Computed values

1. ordered PbS0.5Se0.5 (11-20) surface (R-3m, #166), 8.6 Å slab: SevenNet-l3i5 (machine-learned potential) surface formation energy 0.2 J/m²
2. InGaO3 (indium gallium oxide) (R32, #155): PBE0@PBE calculated band gap 3.6 eV; vs lab value: InGaO3 (β-Ga2O3 type, C2/m): band gap 3.3 eV (approximate)
3. monoclinic hafnia (0 1 0) surface, 10.4 Å slab: HSE06@PBE E_vac − E_CBM 1.6 eV; vs lab value: HfO2 (phase not stated): electron affinity 2.5 eV
4. Sn5Sb (Cm), (010) surface, 12.1 Å film: DFT-PBE surface formation energy 0.3 J/m²
5. calcium diazenide, (100) thin film, ≈9 Å thick, Ca → Sr substitution at the outermost Ca sites: DFT (LDA) N(E) within ~0.2 eV of EF 0.567 states/eV per atom
6. full-Heusler MnRh2Ge (1 1 0) surface, 4.3 Å slab: DFT-PBEsol surface formation energy 1.7 J/m²
7. ordered Hf1.5Ti0.5CN (1 1 0) surface (P4mm, #99), 6.8 Å slab: PET-OMAD-S (machine-learned potential) surface formation energy 1.6 J/m²
8. SnBiSbTe4 (P21/m), sheet, 2 layers: r2SCAN+rVV10 E_vac − E_CBM 4.3 eV
9. ordered In0.4Ga0.4Al0.2As (11-20) surface (R3m, #160), 6.3 Å slab: DFT-PBE E_vac − E_CBM 4.6 eV
10. Pt3PdGe2Si2 (Pm, #6), gallium atom occupying a germanium lattice site (GaGe) (site 2 of 2), dopant: Ga, 25%: WC N(E) within ~0.4 eV of EF 0.244 states/eV per atom
11. intermetallic LiIn (Pm-3m, #221), neutral lithium-on-indium antisite defect (LiIn), supercell of 32 atoms, under indium-rich conditions: SCAN (remark: doubtful: it includes the strain energy of another functional's geometry) E_form 1.0 eV
12. ordered Mg0.25Cd0.25Zn0.5Se0.75S0.25 (Cm, #8): PET-OMat-S (machine-learned potential) bulk modulus K 52 GPa